[r2SCAN ΔSCF on r2SCAN+rVV10 geometries] clean Si(100)-p(2×2) surface with asymmetric dimers, surface Si atom (bonded to 3 Si, and to Ta of the adsorbate; 0.3 Å below the adsorbate-free surface's top heavy atom) beside intact adsorbed TaF5, coverage 0.85 per nm² (remark: its lab check passed, but had no case like this; partly dissociated, with a bond stretched by over 18%): Si 2p3/2 binding energy (referenced to the vacuum level of the adsorbate-free surface, calibrated to one measured line) = 103.99 eV, Si 2p3/2 CLS relative to the substrate component = -0.26 eV, ΔBE_initial(Si 2p3/2) vs. substrate peak = -0.32 eV, core-hole screening contribution to the Si 2p3/2 BE shift relative to the substrate signal = 0.06 eV